Q: What does PBEsol ΔSCF on r²SCAN+rVV10 geometries give for an F atom (in BF2; bonded to B, and to Si of the surface) of reacted BF3 (split into BF2 (on N and Si) and F (on Si)) on pristine β-Si3N4(0001) (coverage 0.67 per nm²) (remark: its lab check passed, but had no case like this; the surface is metastable, as it has a lower form; other products may be lower)?
A: The core-level F 1s binding energy (from the vacuum level of the adsorbate-free surface, calibrated to one measured line) is 694.61 eV.

Task: estimate the PBEsol ΔSCF on r²SCAN+rVV10 geometries result for an F atom (bonded to Ta, and to Hf of the surface; F-Ta 2.11 Å, F-surface Hf 2.18 Å) of intact adsorbed TaF5 on amorphous HfO2 with 6.7 OH per nm² (coverage 0.84 per nm²) (remark: its lab check passed, but had no case like this; one small patch, and a learned potential made the glass).
Answer: core-level F 1s binding energy (from the vacuum level of the adsorbate-free surface, calibrated to one measured line) 689.73 eV

Q: What does PBEsol ΔSCF on r²SCAN+rVV10 geometries give for an F atom (in BF2; bonded to B, and to Al of the surface) of reacted BF3 (split into BF2 (on Al and N) and F (on Al)) on bare AlN(10-10) surface (coverage 1.08 per nm²) (remark: its lab check passed, but had no case like this; other products may be lower)?
A: The core-level F 1s binding energy (from the vacuum level of the adsorbate-free surface, calibrated to one measured line) is 693.21 eV.

Task: estimate the r²SCAN ΔSCF on r²SCAN+rVV10 geometries result for an F atom (bonded to Si of the surface) of reacted F2 (split into CH3F (with CH3 from the slab, with no bond to the surface) and F (on Si)) on (111)-oriented silicon with its outermost atoms capped 1:1 by CH3 (coverage 0.87 per nm²) (remark: other products may be lower).
Answer: core-level F 1s binding energy (from the vacuum level of the adsorbate-free surface, calibrated to one measured line) 689.48 eV